First-principles data

According to r2SCAN, the (100) surface of LuNi4Cd [F-43m] (ending in 2 Ni over Lu) has an electron work function of 4.41 eV.
According to r2SCAN, a (111̄) slab of VBiPbO₅ [C2/m, monoclinic] (Pb termination above O) has an outward relaxation of surface Pb atoms relative to the slab center of -0.19 angstrom.
At the r2SCAN+rVV10 with HSE06 band edges level, a substitutional C impurity at the P site in ordered InAs₀.₅P₀.₅ [I4̄2d, tetragonal] (at the defect's most favorable μ limit) shows a formation energy with the Fermi level at midgap of 2.47 eV.
According to HSE06, a vacancy on the Cu sublattice in Al₂Cu₂Se₃S [C2, monoclinic] has a (-1/0) charge transition level above the VBM of 0.12 eV and a (-1/0) charge transition level below the CBM of 2.34 eV.